| Compound | Space group | expt. | Theory | Remark | Result |
|---|---|---|---|---|---|
| Sr3IrO6 | R-3 | - | r2SCAN+rVV10 | - | largest atomic magnetic moment 1.21 μB; net magnetization 0.00 T; energy of the lowest non-ferromagnetic order relative to the ferromagnetic state -18 meV per magnetic atom |
| Ba8Nb7O24 | P3m1, #156 | - | r²SCAN | the magnetic order is undecided | largest atomic magnetic moment 0.10 μB; net magnetization 0.01 T; abs((N_↑ − N_↓)/(N_↑ + N_↓)) at EF 16 % |
| Ho6AsP4 | Cmcm, #63 | - | r²SCAN | 4f moments left out | largest atomic magnetic moment 0.06 μB; net magnetization 0.00 T; abs((N_↑ − N_↓)/(N_↑ + N_↓)) at EF 0.00 % |
| RbWO3 | Pm-3m | - | r²SCAN | the magnetic order is undecided | largest atomic magnetic moment 0.05 μB; net magnetization 0.02 T; abs((N_↑ − N_↓)/(N_↑ + N_↓)) at EF 2 %; energy of the lowest non-ferromagnetic order relative to the ferromagnetic state 1 meV per magnetic atom |
| Mn40Fe15B | P1 | - | r²SCAN | - | largest atomic magnetic moment 3.69 μB; net magnetization 0.04 T; abs((N_↑ − N_↓)/(N_↑ + N_↓)) at EF 7 %; energy of the lowest non-ferromagnetic order relative to the ferromagnetic state -106 meV per magnetic atom |
| MnFeCo4Si2 | P4/mmm, #123 | Co2Fe0.5Mn0.5Si (alloy, Heusler, Fm-3m): saturation moment per atom 1.38 μB (epitaxial film, SQUID magnetometry) | r²SCAN | - | largest atomic magnetic moment 3.23 μB; net magnetization 1.47 T; abs((N_↑ − N_↓)/(N_↑ + N_↓)) at EF 100 %; energy of the lowest non-ferromagnetic order relative to the ferromagnetic state 135 meV per magnetic atom |
| Sr16CuCr7W8O48 | P-1 | - | r2SCAN+U | - | largest atomic magnetic moment 2.40 μB; net magnetization 0.11 T; energy of the lowest non-ferromagnetic order relative to the ferromagnetic state -98 meV per magnetic atom |
| Ti6InGa | Pmma | - | r²SCAN | - | largest atomic magnetic moment 0.85 μB; net magnetization 0.00 T; abs((N_↑ − N_↓)/(N_↑ + N_↓)) at EF 0.00 %; energy of the lowest non-ferromagnetic order relative to the ferromagnetic state -20.6 meV per magnetic atom |